perovskite SrTiO3, (111) film clamped to the lattice of SrMoO3, space group Cc, pseudocubic axes a ≤ b ≤ c by PBEsol (remark: the same calculation in r2SCAN+rVV10 missed its lab check; functionals give different space groups; the cell is polar, so this may be a frozen ferroelectric's response; r2SCAN+rVV10 missed a lab check of how strain shifts anatase's soft mode; omits the quantum motion that keeps real SrTiO3 non-polar) → soft phonon frequency for polarization along c 38 cm^-1, relative contribution of the soft mode to the lattice dielectric constant along a 0.27, fraction of the b-axis ionic permittivity due to the soft mode 0.43, soft-mode dielectric strength normalised to the sum over all polar phonons (E ∥ c) 0.43
rock-salt MgO with 5 Be for Mg in 16 formula units, one quasi-random cell, stress-free, space group P1, pseudocubic axes a ≤ b ≤ c by LDA (remark: the same calculation in r2SCAN+rVV10 missed its lab check) → soft phonon frequency for polarization along c 299 cm^-1